orthorhombic Ga$_{3}$AlN$_{2}$P$_{2}$ [Amm2], Pb dopant on an Al site, on 1 of 4 sublattice sites / r²SCAN+rVV10 / net spin moment of the cell: 0.926 μB / largest spin moment on one atom: 0.184 μB
hexagonal Yb$_{5}$Si$_{3}$ [P6$_{3}$/mcm], (10$\bar{1}$1) face, thickness t = 11.9 Å / r2SCAN / calculated band gap: 0.00 eV
1T-niobium(IV) telluride, 2D form, 1-layer / r²SCAN+D3(BJ) / formation energy: -0.39 eV/atom
hexagonal Hf$_{3}$Zr$_{3}$GaSb$_{2}$ [P$\bar{6}$2m], (10$\bar{1}$0) face, thickness t = 6.5 Å / r2SCAN / surface energy: 1.74 J/m2
Zr2TiSnO8 [C222] / HSE12 / calculated band gap: 5.47 eV
orthorhombic LiCNS [Pnma] / PET-OMat-S (machine-learned potential) / volume: 15.6 Å³/atom
tetragonal Mn$_{5}$B$_{2}$Ge [I4/mcm] / PBEsol / formation energy: -0.36 eV/atom
trigonal HfPt$_{4}$Se$_{9}$Te [P3m1] / BEEF-vdW / density of states within about 0.4 eV of the Fermi level: 0.253 states/eV per atom
Cu4ZnCdGe2S2Se6 [Cm] / r2SCAN / formation energy: -0.45 eV/atom
gray antimony (Sb), substitutional Y impurity, doped with 6.25% yttrium / r2SCAN / density of states within about 0.4 eV of the Fermi level: 0.147 states/eV per atom
monoclinic HfTi$_{3}$Mo$_{2}$C$_{4}$N$_{2}$ [C2] / TM / volume: 10.3 Å³/atom
antifluorite dimagnesium plumbide / r2SCAN / density of states within about 0.4 eV of the Fermi level: 0.075 states/eV per atom
orthorhombic Zr$_{3}$Ti$_{3}$Au$_{2}$ [Pmm2] / LDA / density of states within about 0.4 eV of the Fermi level: 1.133 states/eV per atom
trigonal YNi$_{3}$AuB [P$\bar{3}$1m], Se dopant on a B site, on 1 of 6 sublattice sites / HSE03 / density of states within about 0.4 eV of the Fermi level: 0.368 states/eV per atom
In4AlP5 [I-4m2], (100) surface, 6.1 Å film / HSE06 / mean distance to the nearest neighbour: 2.479 Å / distance between the film's outermost nuclei: 4.595 Å / shortest distance between two atoms: 2.355 Å
Sb4S2SeTe3 [Cm] / sX-LDA / calculated smallest direct gap: 0.610 eV / hole mass (harmonic mean over directions): 1.061 m_e
tetragonal HfTi$_{2}$C$_{2}$N [I4mm], neutral interstitial H, 30-atom simulation cell / HSE06 / density of states within about 0.4 eV of the Fermi level: 0.200 states/eV per atom
orthorhombic Ba$_{2}$PbF$_{6}$ [Immm] / r²SCAN+rVV10 / volume: 18.6 Å³/atom
rhombohedral Hf$_{2}$ZrNbN$_{3}$ [R3m], (11$\bar{2}$0) face, thickness t = 4.8 Å / LDA / work function: 3.14 eV
Y$_{2}$NiZn, (110)-oriented film, t ≈ 10 Å, outermost Y atoms replaced with Sc / vdW-DF-cx / density of states within about 0.2 eV of the Fermi level: 0.820 states/eV per atom
rhombohedral Ta$_{5}$Ni$_{8}$ [R$\bar{3}$m] / PBEsol / lowest optical phonon at the zone centre (negative if imaginary): 66.76 cm⁻¹
rhombohedral Nb$_{7}$Ir$_{6}$ [R$\bar{3}$m], (10$\bar{1}$1) face, thickness t = 13.4 Å / HSE06 / work function: 4.42 eV
monoclinic Ba$_{4}$SbBr$_{5}$ [C2/m], (010) face, thickness t = 9.8 Å / PBEsol / electron affinity: 2.88 eV
Chevrel-phase Mo$_{3}$Te$_{4}$, vanadium dopant on a Mo site, on 1 of 12 sublattice sites / r²SCAN+rVV10 / calculated gap between filled and empty levels: 0.000 eV